First-principles data

1. Fe_6/SiO2(101) (α-cristobalite, 2.4 OSiMe3 nm⁻², 2.4 OH nm⁻²), best structure from the search, no reaction with the substrate: HSE06+D3(BJ)//r2SCAN+rVV10 (remark: the same calculation in r2SCAN+rVV10 missed its lab check; may include a change of the surface itself; an atom lies within the surface; rests on an intact structure that is metastable against reacting with the surface) binding energy per atom relative to free atoms (positive = bound) 1.78 eV, energy required to break up into separate 4- and 2-atom clusters on the surface 3.36 eV